DFT results

Crystal	Symmetry	Case	Functional	Result
HfVTe4	P2/m	-	PBE+D3(BJ)	lattice parameter along the a axis 6.424 Å; unit-cell edge length b 3.740 Å; unit-cell edge length c 6.532 Å; density 7.828 g/cc; avg. NN distance r_NN 2.756 Å; conventional unit-cell parameter β 90.16 degrees
ullmannite-type PdSbS	P213	Sn substituting for Sb, 1 in 8	DFT-r2SCAN	lattice parameter along the a axis 6.233 Å; average distance from the dopant site to its 4 nearest neighbors 2.629 Å; relative change in volume per atom -0.403 %
HfWTi2O8	Pmm2	substitutional Bi impurity at the Ti site (Bi_Ti) (site 1 of 2), 1 in 4	DFT-PBEsol	lattice parameter along the a axis 3.981 Å; unit-cell edge length b 6.649 Å; unit-cell edge length c 8.213 Å; average distance from the dopant site to its 5 nearest neighbors 2.249 Å; relative change in volume per atom 4.884 %
HfZr2TiO8	I-4	-	DFT-PBEsol	lattice parameter along the a axis 5.014 Å; unit-cell edge length c 10.36 Å